Simulation summary

| Formula | Case | Method | Remark | Result |
|---|---|---|---|---|
| bare Mo(110) | reaction [C12H28NSi]* + MoO2Cl2 → Cl* + [C12H28NSi]MoO2Cl* at a full inhibitor layer of (dimethylamino)dimethyl(octyl)silane (bound by SiMe2(nOct)(NMe2) → SiC12H28N* + ½ H2; 2.6 per nm²), 1.54 nm² cell | rev-vdW-DF2//r²SCAN+rVV10 | not checked against measurements; the top may be a constrained point on the way into the layer | transition-state energy referenced to the reactants at infinite separation 0.33 eV |
| clean (0001) surface of cobalt | bis(cyclopentadienyl)cobalt adsorbed on a full inhibitor layer of acetic acid (bound by AcOH → C2H3O2* + ½ H2; 6.8 per nm²), less one molecule per cell,, supercell area 1.47 nm², p_gas = 10 Pa | transition-state theory on rev-vdW-DF2//r²SCAN+rVV10 | not checked against measurements; its electronic state is in doubt; the inhibitors move aside, over an unknown barrier; with estimated vibrations | log10(θ) at adsorption-desorption equilibrium for the intact molecule, 250 °C, reactions ignored -6.6 |
| amorphous HfO2 surface with an OH density of 6.7 nm⁻² | (cyclopentadienyl)tris(dimethylamido)hafnium adsorbed on a full inhibitor layer of octylphosphonic acid (bound by OctPO3H2 + OH* → PC8H17O3* + H* + H2O; 5.0 per nm²), supercell area 1.19 nm², p_gas = 10 Pa | transition-state theory on optB88-vdW//r²SCAN+rVV10 | not checked against measurements; one patch of a glass that a learned potential made; the reference layer relaxed to a lower form; with estimated vibrations | log10(θ) at adsorption-desorption equilibrium for the intact molecule, 250 °C, reactions ignored -7.7 |
| clean (0001) surface of ruthenium | reaction Ru(EtCp)2 → C14H17Ru* + H* (by C-H scission; Ru(EtCp)2 = bis(ethylcyclopentadienyl)ruthenium) at a full inhibitor layer of (diethylamino)trimethylsilane (bound by SiMe3(NEt2) → SiC7H18N* + ½ H2; 1.9 per nm²), less one molecule per cell,, surface cell area 1.57 nm² | r²SCAN+rVV10 | not checked against measurements; an unconfirmed saddle; the inhibitors move aside, over an unknown barrier | transition-state energy referenced to the reactants at infinite separation -1.56 eV; ΔE‡ (from the adsorbed state) 0.82 eV; ΔE‡ shift of the TS level by the inhibitor (inhibited − uninhibited, best site on each) 0.74 eV |
| bare Cu(111) | reaction Hf(MeCp)2Me2 → Hf(MeCp)Me2* + MeCp* (Hf(MeCp)2Me2 = dimethylbis(methylcyclopentadienyl)hafnium), 1.48 nm² cell | r²SCAN+rVV10 | this method missed its lab check on barriers; the saddle may be that of another motion | ΔE‡ (from the adsorbed state) 1.27 eV; transition-state energy referenced to the reactants at infinite separation 0.12 eV |
| bare W(110) | reaction [C6H5N]H* + Ta(NMe2)5 → [C6H5N]Ta(NMe2)4* + HNMe2 (Ta(NMe2)5 = pentakis(dimethylamido)tantalum) at a full inhibitor layer of aniline (bound by aniline → C6H6N* + ½ H2; 2.7 per nm²), 1.48 nm² cell, gas at 10 Pa | transition-state theory on rev-vdW-DF2//r²SCAN+rVV10 | not checked against measurements; with estimated vibrations | activation energy for reaction out of the adsorbed state from the Arrhenius equation at 250 °C 1.78 eV; lg(k/s⁻¹) for the reaction starting from the adsorbed state, 250 °C -7.5; log10 of the reverse rate constant in s⁻¹ at 250 °C 7.9; log10 of the reaction probability at 250 °C -19.7 |
| Si(100)-(2×1):Cl with one Cl per dimer atom | reaction Ru(PhEt)(Et-chd) → Ru(PhEt)* + Et-chd (Ru(PhEt)(Et-chd) = (1-ethyl-1,4-cyclohexadiene)(ethylbenzene)ruthenium), surface cell area 1.18 nm² | HSE06-D3(BJ)//r²SCAN+rVV10 | r2SCAN+rVV10 missed its lab check on barriers; a lower path may exist; a spin crossing wasn't calculated; crowded by its periodic images; its electronic state is in doubt | transition-state energy referenced to the reactants at infinite separation 0.92 eV |
| TiN(111) surface with 1 ML of F at the lattice positions of the next N layer | tricarbonyl(2,3-dimethylbutadiene)ruthenium adsorbed, supercell area 0.93 nm², p_gas = 10 Pa | transition-state theory on r²SCAN+rVV10 | not checked against measurements | log10(θ) at adsorption-desorption equilibrium for the intact molecule, 250 °C, reactions ignored -9.0 |
| amorphous MoO3 with 4.1 OH per nm² (a model of molybdenum's native oxide) | reaction O-H* + Ru(EtCp)2 → O-Ru(EtCp)* + EtCpH (Ru(EtCp)2 = bis(ethylcyclopentadienyl)ruthenium) at a full inhibitor layer of butanethiol (bound by BuSH + OH* → C4H9S* + H2O; 4.1 per nm²), less one molecule per cell,, 1.46 nm² cell | HSE06-D3(BJ)//r²SCAN+rVV10 | not checked against measurements; a spectator ligand has slipped on or left its metal; from a constrained structure, not a true saddle; one patch of a glass that a learned potential made | transition-state energy referenced to the reactants at infinite separation 1.34 eV; ΔE‡ (from the adsorbed state) 2.17 eV; ΔE‡ shift of the TS level by the inhibitor (inhibited − uninhibited, best site on each) 1.49 eV |
| amorphous Al2O3 surface with an OH density of 7.2 nm⁻² | diethylzinc adsorbed on a full inhibitor layer of (dimethylamino)trimethylsilane (bound by SiMe3(NMe2) + H* → SiC3H9* + C2H7N; 2.7 per nm²), supercell area 1.11 nm², p_gas = 10 Pa | transition-state theory on HSE06-D3(BJ)//r²SCAN+rVV10 | not checked against measurements; one patch of a glass that a learned potential made; the slab has a lower form; with estimated vibrations | log10(θ) at adsorption-desorption equilibrium for the intact molecule, 250 °C, reactions ignored -6.1 |
| bare CoSi2(111), ending in a Si-Co-Si trilayer | HfCl4 adsorbed on a full inhibitor layer of aniline (bound by aniline → C6H6N* + H*; 3.6 per nm²), 1.10 nm² cell | transition-state theory on optB88-vdW//r²SCAN+rVV10 | not checked against measurements; with estimated vibrations | Arrhenius desorption activation energy of the intact molecule at 250 °C 0.62 eV; base-10 logarithm of the rate constant for desorption of the intact molecule in s⁻¹ at 150 °C 9.5; base-10 logarithm of the rate constant for desorption of the intact molecule in s⁻¹ at 250 °C 11.0; base-10 logarithm of the rate constant for desorption of the intact molecule in s⁻¹ at 350 °C 11.9 |
| pristine cubic TaN(100), distorted | reaction aniline → NHPh* + H* (by N-H scission, on the surface's metal atoms), supercell area 1.54 nm², p_gas = 10 Pa | transition-state theory on optB88-vdW//r²SCAN+rVV10 | r2SCAN+rVV10 missed its lab check on sticking probabilities; a structure isn't fully relaxed; assumes that the H is carried off; its electronic state is in doubt; the ideal slab's distortion is peculiar to this cell; with estimated vibrations | log10 of net reaction events per site per second at 150 °C, disregarding competing reactions -1.2; log10 of net reaction events per site per second at 250 °C, disregarding competing reactions 1.7; log10 of net reaction events per site per second at 350 °C, disregarding competing reactions 3.6; log10 of net reaction events per site per second at 450 °C, disregarding competing reactions 4.2 |
| bare Ru(0001) compared with amorphous SiO2 with 4.1 F per nm² | initial uptake of (1-ethyl-1,4-cyclohexadiene)(ethylbenzene)ruthenium with no inhibitor, precursor supplied at 10 Pa | transition-state theory on rev-vdW-DF2//r²SCAN+rVV10 (no better than guessing on published processes) | this method missed its lab check on sticking probabilities; first steps on ideal surfaces, not a film's selectivity; one patch of a glass that a learned potential made; the slab has a lower form; this approach missed its lab check on selectivity; uptake on Ru(0001) may be too high; uptake on fluorinated SiO2 is rough | log₁₀ of the Ru(0001)-to-fluorinated SiO2 uptake rate ratio at 150 °C 34.0; log₁₀ of the Ru(0001)-to-fluorinated SiO2 uptake rate ratio at 250 °C 27.2; log₁₀ of the Ru(0001)-to-fluorinated SiO2 uptake rate ratio at 350 °C 22.6 |
| α-cristobalite SiO2(101) with 4.9 single silanols per nm² | tetrakis(ethylmethylamido)hafnium adsorbed, 1.63 nm² cell, gas at 10 Pa | transition-state theory on r²SCAN+rVV10 | not checked against measurements | log10(θ) at adsorption-desorption equilibrium for the intact molecule, 250 °C, reactions ignored -5.7 |
| amorphous WO3 with 4.1 OH per nm² (a model of tungsten's native oxide), carrying the product of O-H* + Ru(EtCp)(NC4H4) → O-Ru(EtCp)* + pyrrole | reaction Ru(EtCp)* + H2 → RuH* + EtCpH, surface cell area 1.46 nm² | optB88-vdW//r²SCAN+rVV10 | not checked against measurements; a structure isn't fully relaxed; one patch of a glass that a learned potential made; the reference surface relaxed to a lower form | reaction energy including product desorption, relative to the separated reactants 3.72 eV; energy of desorption of the volatile product 3.39 eV |
| clean (111) surface of platinum | reaction Ru(tmm)(CO)3 → Ru(tmm)(CO)2* + CO* (Ru(tmm)(CO)3 = tricarbonyl(trimethylenemethane)ruthenium) at a full inhibitor layer of acetic acid (bound by AcOH → C2H3O2* + ½ H2; 7.2 per nm²), surface cell area 1.67 nm² | rev-vdW-DF2//r²SCAN+rVV10 | not checked against measurements; from a constrained structure, not a true saddle; the inhibitors move aside, over an unknown barrier | transition-state energy referenced to the reactants at infinite separation 3.76 eV; ΔE‡ (from the adsorbed state) 4.04 eV; ΔE‡ shift of the TS level by the inhibitor (inhibited − uninhibited, best site on each) 6.75 eV |
| clean (110)-oriented NiAl surface | reaction [C6H6N]* + HfCl4 → Cl* + [C6H6N]HfCl3 at a full inhibitor layer of aniline (bound by aniline → C6H6N* + ½ H2; 4.3 per nm²), less one molecule per cell,, supercell area 0.92 nm², p_gas = 10 Pa | transition-state theory on rev-vdW-DF2//r²SCAN+rVV10 | not checked against measurements; from a constrained structure, not a true saddle; with estimated vibrations | log10 of the reaction probability at 250 °C -4.4 |
| Cu2O(100) slab with 5.6 bridge-bonded OH per nm² (native Cu oxide model) | reaction Si(nPr)(OMe)3 → Si(nPr)(OMe)2* + OMe* (with one of the surface's OH pulled off it and onto the Si in the product's settled form, so that the unit has no bond to the surface; Si(nPr)(OMe)3 = trimethoxy(propyl)silane), surface cell area 1.43 nm² | rev-vdW-DF2//r²SCAN+rVV10 | not checked against measurements; a product has no bond to the surface, and might desorb | energy change from isolated reactants to adsorbed products, surface annealed -1.02 eV |
| hydroxylated m-ZrO2(-111), bridging OH coverage 4.5 nm⁻² | reaction O-H* + Ru(EtCp)(NC4H4) → O-Ru(NC4H4)* + EtCpH (Ru(EtCp)(NC4H4) = (ethylcyclopentadienyl)(pyrrolyl)ruthenium), supercell area 1.33 nm², p_gas = 10 Pa | transition-state theory on r²SCAN+rVV10 | this method missed its lab check on sticking probabilities; a higher saddle may lie on the way | log₁₀ of the Arrhenius prefactor for the surface reaction starting from the adsorbed state, in s⁻¹, at 250 °C 13.3; lg(k/s⁻¹) for the reaction starting from the adsorbed state, 250 °C -5.1 |
| amorphous Si3N4 surface with 4.3 NH2 nm⁻² and 4.3 NH nm⁻² | reaction NH2* + HexSH → C6H13S* + NH3 (HexSH = hexanethiol), supercell area 1.16 nm², p_gas = 10 Pa | transition-state theory on r²SCAN+rVV10 | not checked against measurements; its edge-sharing tetrahedra may be unusually reactive; one patch of a glass that a learned potential made; the slab has a lower form | −kB d ln k_des/d(1/T) of the gaseous product at 250 °C 0.43 eV; log10(A_des / s⁻¹) for the gaseous product at 250 °C 14.9; log10 of the desorption rate constant of the gaseous product in s⁻¹ at 250 °C 10.7 |